orthorhombic Cr2SeTe (space group Amm2) (-2.25% biaxial strain in the (100) plane, other dimensions held) was studied in DFT (PBEsol), where its density of states within about 0.4 eV of the Fermi level equals 0.719 states/eV per atom, its largest spin moment on one atom equals 2.990 μB, its energy relative to the unstrained cell equals 8.821 meV/atom and its mean in-plane stress, positive in tension equals -3.404 GPa.

Ag5Pb2O6 (space group P-31m) (-3.6% uniaxial strain along [0001]) was studied in DFT (PBE), where its density of states within about 0.4 eV of the Fermi level equals 0.120 states/eV per atom, its energy relative to the unstrained cell equals 7.596 meV/atom and its uniaxial stress, positive in tension equals -4.057 GPa.

tetragonal HfCo4Al8 (space group I4/mmm) was studied in DFT (PBEsol), where its density of states within about 0.4 eV of the Fermi level equals 0.629 states/eV per atom.

monoclinic Sc8P3I3 (space group C2/m) was studied in vdW-DF2, where its density of states within about 0.4 eV of the Fermi level equals 0.848 states/eV per atom.

Within rev-vdW-DF2, B2NP (space group P3m1) is found to have a density of states within about 0.4 eV of the Fermi level of 0.232 states/eV per atom.

Within AM05, trigonal W2NbCrN4 (space group P3m1) is found to have a density of states within about 0.4 eV of the Fermi level of 0.488 states/eV per atom.

Within DFT (PBE), hexagonal TiCd2 (space group P6_3/mmc) (remark: doubtful) is found to have a density of states within about 0.4 eV of the Fermi level of 0.735 states/eV per atom and a largest spin moment on one atom of 1.076 μB.

Within DFT (PBEsol), orthorhombic Ta3Hf5Si8 (space group Pmm2) (on the lattice of Ta3Ti5Si8) is found to have a density of states within about 0.4 eV of the Fermi level of 0.484 states/eV per atom.

Within DFT-LDA, trigonal TaMo3S4Se4 (space group P3m1) (+2% biaxial strain in the (0001) plane, other dimensions held) is found to have a density of states within about 0.4 eV of the Fermi level of 0.216 states/eV per atom.

Within r2SCAN meta-GGA, HfZr6TiN8 (space group P2/m) (+3% uniaxial strain along [010]) is found to have a density of states within about 0.4 eV of the Fermi level of 0.338 states/eV per atom, an energy relative to the unstrained cell of 11.53 meV/atom and a uniaxial stress, positive in tension of 10.35 GPa.

trigonal Ge5C7 (space group P3m1) (-3% biaxial strain in the (0001) plane, other dimensions held) was studied in r2SCAN+SOC, where its density of states within about 0.4 eV of the Fermi level equals 0.138 states/eV per atom.

Ru2Ir5Co5 (space group P3m1) (+2% biaxial strain in the (10-10) plane) was studied in DFT (PBEsol), where its density of states within about 0.4 eV of the Fermi level equals 1.212 states/eV per atom, its spin polarisation near the Fermi level equals -2.72 %, its largest spin moment on one atom equals 1.739 μB, its energy relative to the unstrained cell equals 17.36 meV/atom and its mean in-plane stress, positive in tension equals 10.44 GPa.

Mg2HgIn2Pb (space group Pm) (-1% biaxial strain in the (010) plane) was studied in DFT (PBE), where its density of states within about 0.4 eV of the Fermi level equals 0.395 states/eV per atom.

Within r2SCAN meta-GGA, Nb5MoC3B3 (space group P3m1) is found to have a density of states within about 0.4 eV of the Fermi level of 0.421 states/eV per atom.

S (space group Pmma) was studied in DFT (PBEsol), where its density of states within about 0.4 eV of the Fermi level equals 0.431 states/eV per atom.

rhombohedral Ru2CoPdSi8 (space group R3m) (at 6 GPa) was studied in WC, where its density of states within about 0.4 eV of the Fermi level equals 0.345 states/eV per atom.

orthorhombic Na2LiTe3 (space group Cmcm) was studied in PW91, where its density of states within about 0.4 eV of the Fermi level equals 0.355 states/eV per atom.

monoclinic NbMo3S8 (space group Pm) was studied in PBE+D3(BJ), where its density of states within about 0.4 eV of the Fermi level equals 0.398 states/eV per atom.

hexagonal La2Ni4Zn3Ge3 (space group P6/mmm) (+1.2% biaxial strain in the (0001) plane) was studied in DFT (PBEsol), where its density of states within about 0.4 eV of the Fermi level equals 0.562 states/eV per atom, its energy relative to the unstrained cell equals 2.194 meV/atom and its mean in-plane stress, positive in tension equals 1.760 GPa.

Within optB88-vdW, B2 CoAl (space group Pm-3m) (remark: doubtful) is found to have a density of states within about 0.4 eV of the Fermi level of 0.448 states/eV per atom.

Within DFT (PBE), rhombohedral Ba2Au3Sb3O8 (space group R32) is found to have a density of states within about 0.4 eV of the Fermi level of 0.379 states/eV per atom.

monoclinic PdNi7Ge7Si (space group Pm) (-0.8% biaxial strain in the (001) plane) was studied in DFT (PBE), where its density of states within about 0.4 eV of the Fermi level equals 0.350 states/eV per atom, its energy relative to the unstrained cell equals 1.352 meV/atom and its mean in-plane stress, positive in tension equals -1.792 GPa.

Within DFT (PBEsol), trigonal Si6CGe5 (space group P3m1) (-3% biaxial strain in the (0001) plane) is found to have a density of states within about 0.4 eV of the Fermi level of 0.114 states/eV per atom and a mean in-plane stress, positive in tension of -6.137 GPa.

orthorhombic Ta2TiIrO8 (space group Imm2) was studied in DFT (PBE), where its density of states within about 0.4 eV of the Fermi level equals 0.200 states/eV per atom.

HfNb2N3 (space group P4/mmm) (at 3 GPa) was studied in r2SCAN meta-GGA, where its density of states within about 0.4 eV of the Fermi level equals 0.429 states/eV per atom.

Within DFT (PBEsol), MnFe2Pd3Ni6 (space group Pmm2) is found to have a density of states within about 0.4 eV of the Fermi level of 0.771 states/eV per atom, a spin polarisation near the Fermi level of -43.65 % and a largest spin moment on one atom of 3.576 μB.

Within LAK, hexagonal Ti5Ga4 (space group P6_3/mcm) is found to have a density of states within about 0.4 eV of the Fermi level of 0.946 states/eV per atom.

Within DFT (PBEsol), FeB-type titanium monosilicide (space group Pnma) is found to have a density of states within about 0.4 eV of the Fermi level of 0.400 states/eV per atom.

orthorhombic Co3NiSi8 (space group Cmmm) (-1.6% biaxial strain in the (001) plane) was studied in DFT (PBEsol), where its density of states within about 0.4 eV of the Fermi level equals 0.252 states/eV per atom, its energy relative to the unstrained cell equals 7.416 meV/atom and its mean in-plane stress, positive in tension equals -5.950 GPa.

trigonal HfZrMo4N6 (space group P312) was studied in DFT (PBEsol), where its density of states within about 0.4 eV of the Fermi level equals 0.312 states/eV per atom, its shear modulus (Hill average) equals 214.9 GPa, its Young's modulus (Hill average) equals 530.3 GPa, its elastic constant C11 equals 530.5 GPa, its elastic constant C12 equals 201.5 GPa and its elastic constant C13 equals 199.4 GPa.

orthorhombic Cu12Sn3Sb (space group Pmm2) (-1.5% biaxial strain in the (001) plane) was studied in r2SCAN meta-GGA, where its density of states within about 0.4 eV of the Fermi level equals 0.230 states/eV per atom and its mean in-plane stress, positive in tension equals -2.679 GPa.

In3Ag5O4 (space group C2/m) was studied in DFT (PBEsol) (remark: doubtful: it relaxed to a cell whose proportions differ from the given one's by over 8%), where its density of states within about 0.4 eV of the Fermi level equals 0.227 states/eV per atom.